DFT results

Compound  Case  Functional  Remark  Result
dissociation of adsorbed Ni(CH2CHCH2)2 into adsorbed Ni(CH2CHCH2) and CH2CHCH2 on the Al/Ni-terminated NiAl(110) surface already bearing 2.1 CH2CHCH2 per nm²  surface cell area 0.94 nm²  optB88-vdW//rev-vdW-DF2  the same calculation in rev-vdW-DF2 missed its lab check on clean surfaces' barriers  activation energy from the adsorbed reactant 0.31 eV; transition-state energy relative to the gas-phase reactant -0.56 eV; ΔEa,app (covered − clean), with gas-phase reference states 0.40 eV
elementary step NH3* ⟶ NH2* + H* on a Rh(211) surface precovered with hexafluoroacetylacetonate at 1.7 nm⁻²  1.78 nm² cell, hfac: hexafluoroacetylacetonate  RPBE//rev-vdW-DF2  the layer has a lower arrangement that the search missed; the search may have missed a lower arrangement of the layer  activation energy from the adsorbed reactant 1.20 eV; activation barrier for the back reaction starting from separately adsorbed products 1.19 eV
the reaction SiH2I2* → SiHI2* + H* on Ni-terminated δ-Ni2Si(100) (axes b < a < c) precovered with 22.9 Ni per nm²  1.05 nm² cell  r²SCAN+rVV10//rev-vdW-DF2  the same calculation in rev-vdW-DF2 missed its lab check on clean surfaces' barriers; may include the slab's own magnetism; it may split as it lands; the saddle is mainly another motion than the bond's breaking; further bonds break past the saddle  activation energy from the adsorbed reactant 0.13 eV
decomposition of Co(CH2CHCH2)(CO)3* to Co(CH2CHCH)(CO)3* + H* over Co/Si-terminated CoSi(100) in the presence of coadsorbed N(CH3)2 (2.6 nm⁻²)  surface cell area 1.56 nm²  r²SCAN+rVV10//rev-vdW-DF2  the same calculation in rev-vdW-DF2 missed its lab check on clean surfaces' barriers; an adsorbed state may be short-lived; the slab's lower magnetic state isn't used  activation energy from the adsorbed reactant 0.35 eV
SiH2I2* → SiHI2* + H* elementary reaction on Si-terminated PtSi ((011) facet, axes b < a < c) with an F precoverage of 10.1 per nm²  surface cell area 1.58 nm²  r²SCAN+rVV10//rev-vdW-DF2  the same calculation in rev-vdW-DF2 missed its lab check on clean surfaces' barriers; the surface itself rearranges; the layer rearranges into a lower form than its reference; an adsorbed state may be short-lived; it may split as it lands; the layer has a lower arrangement that the search missed; counts from the reactant's rearranged layer; the top may be too high, as its layer is in a higher form than the reactant's; may include a further rebuilding of the surface  activation energy from the adsorbed reactant 0.22 eV
the reaction Al(Me-amd)(CH3)2* → Al(Me-amd)(CH3)* + CH3* on Al-terminated Ni2Al3(10-11)  Me-amd: N,N'-dimethylacetamidinate  r²SCAN+rVV10//rev-vdW-DF2  the same calculation in rev-vdW-DF2 missed its lab check  activation energy from the adsorbed reactant 0.52 eV; transition-state energy relative to the gas-phase reactant -1.90 eV
reaction Ru(C2H5)Cp(CO)2* → Ru(C2H5)(CO)2* + (Cp)* on Ru(10-15) precovered with 8.9 CO per nm²  surface cell area 1.69 nm²  optB88-vdW//rev-vdW-DF2  the same calculation in rev-vdW-DF2 missed its lab check on clean surfaces' barriers; the barrier may be far too high, as the path may not begin at the reactant's lowest pose; DFT didn't follow the whole path  activation energy from the adsorbed reactant 1.39 eV
reaction Si3H8* → SiH3SiH2* + SiH3* on Si-terminated C54-TiSi2(111) precovered with 3.7 N(CH3)2 per nm²  surface cell area 1.36 nm²  r²SCAN+rVV10//rev-vdW-DF2  the same calculation in rev-vdW-DF2 missed its lab check on clean surfaces' barriers; an adsorbed state may be short-lived; it may split as it lands; the layer rearranges into a higher form than its reference, and a lower one may exist; a lower path, on which other bonds change too, may exist  activation energy from the adsorbed reactant 1.40 eV